Computed values

According to PET-OMAD-S (machine-learned potential), Sc2In3YN6 in C2/m has a Hill shear modulus of 93.53 GPa, a VRH Young's modulus of 238.8 GPa, a VRH Poisson's ratio of 0.277, a vL (polycrystal) of 6.677 km s⁻¹, a shear sound speed (polycrystalline) of 3.711 km s⁻¹ and a Debye temperature (elastic) of 532.0 K.
At the DFT-PBEsol level, ordered Hf0.5Zr0.5Ga in Amm2 (remark: without LO-TO splitting) shows a highest-frequency Γ mode without LO–TO splitting of 257 cm⁻¹.
At the DFT-r2SCAN level, ordered Al0.8Ga0.2N in R-3m shows an atomic volume of 8.5 Å³/atom.
At the r²SCAN+rVV10 level, ScNiCuZn in F-43m shows an atomic volume of 13.7 Å³/atom.
At the DFT-r2SCAN level, LiYTe2 in I41/amd shows an atomic volume of 29.0 Å³/atom.
At the SCAN+rVV10 level, TiGeO4 in Cmmm (pressure: 15 GPa) shows an atomic volume of 9.3 Å³/atom.
According to OFR2, AgAl3 in P21/m has an electronic density of states near the Fermi level (within about 0.2 eV) of 0.348 states/eV per atom.
According to MACE-MPA-0 (machine-learned potential), NaIBr2 in P63/mmc has an incompressibility of 10 GPa.